[B2GP-PLYP-D3(BJ)//ωB97X-D3(BJ)] gas-phase electron-impact dissociative ionization IrCl2(NH2) + e⁻ → Cl⁺ + IrCl(NH2) + 2e⁻ (remark: not checked against measurements; includes a large, rough spin-orbit shift; a ground state's spin is unsure; spin-contaminated): thermodynamic threshold (T = 0 K) = 16.23 eV
[HSE06] beta-Ga2O3 (space group C2/m), interstitial H next to interstitial O, in its lowest form at each charge (remark: not checked against measurements): (+/-) transition level above the valence band = 2.55 eV, pressure coefficient of the energy separation from the VBM up to the (+1/-1) level = 16 meV/GPa, pressure coefficient of the energy separation from the (+1/-1) level up to the CBM = 30 meV/GPa
[r2SCAN+rVV10] Si(100)-(2×1):NH2,H (one pair per dimer, NH2 confined to one side of the dimer row), full inhibitor layer of aniline (bound by aniline → C6H6N* + H*, opening a bond of the surface), 1.18 nm² cell, 2.5 molecules per nm² (remark: this layer may not form): widest opening diameter with the most weakly bound molecule removed = 6.2 Å, covered area fraction (van der Waals spheres) = 0.68, largest gap diameter = 4.8 Å, mean height of the topmost atoms of the molecules above the surface = 4.5 Å
[LDA] 3-layer stack of InSe in AbbA BaaB AbbA stacking, sites lettered from the bottom, anions in capitals (remark: not checked against measurements; the LDA lacks long-range dispersion): areal binding energy per interlayer interface = 9.85 meV/Å^2
[r2SCAN] reduced-density amorphous InGaZnO4 (ρ = 5.24 g cm⁻³), O atom (neighbours Ga at 1.96 Å (which has 3 O), In at 2.15 Å (5 O), In at 2.29 Å (6 O), In at 2.33 Å (6 O); 3.37 Å from the defect) at an O vacancy holding one H (charge 0; as H on metal; the missing O was bonded to 2 Ga and 1 Zn; nearest metals Ga at 1.8 Å, Ga at 2.0 Å, Zn at 2.3 Å, In at 3.4 Å and In at 3.9 Å) (remark: not checked against measurements; a learned potential made the glass; it may ionize in a larger cell; this form is never the stable one in HSE06): contact hyperfine parameter for O-17 = -82.0 MHz, oxygen-17 principal hyperfine parameter A of smallest magnitude = -70.0 MHz, ¹⁷O hyperfine coupling Ayy (intermediate-magnitude principal value) = -71.0 MHz, ¹⁷O hyperfine principal value (largest in magnitude) = -106 MHz
[r2SCAN-D4/SMD//B3LYP-D4 with 12 explicit outer waters] reaction [Mg(NH3)(H2O)5]²⁺ ⇌ [Mg(NH3)(OH)(H2O)4]⁺ + H⁺ in aqueous solution (remark: the same calculation in ωB97M-V/SMD missed its lab check; the method's mean absolute error on like measurements is 2.6 log units): acid ionization constant (pK_a) at 25 °C = 5.8
[r2SCAN] interstitial O at the coherent interface of C54 TiSi2(001) with O-terminated α-quartz SiO2(0001), most stable site, one solute atom per 0.59 nm², matched at 1:1 surface cells, rotated by 0.1°, SiO2 strained by -2.9% and -3.4%, with a the shortest axis and c the longest (remark: an idealized interface, with no sites tried inside the SiO2): nearest Si neighbor distance of the O solute = 1.65 Å, nearest Ti neighbor distance of the O solute = 2.00 Å, net atomic charge of the O solute (Bader) = -1.65 e, O solute Voronoi volume = 11.9 Å³
[LAK on r2SCAN geometries] Si3Ge (P-4m2) doped to a level of 7.5×10²⁰/cm³ by replacing 2.08% of its Si with P, ordered alloy, periodic array of neutral dopants, site beside 4 Si, at the undoped r2SCAN lattice, site symmetry -42m, no spin-orbit coupling (remark: not checked against measurements; another form is close in energy, and other methods may prefer it): energy of the conduction valley at 0.33 of the way from Γ to Z relative to the band edge (undoped host) = 0.156 eV, change on doping in the energy of the conduction valley at 0.33 of the way from Γ to Z relative to the band edge = -0.039 eV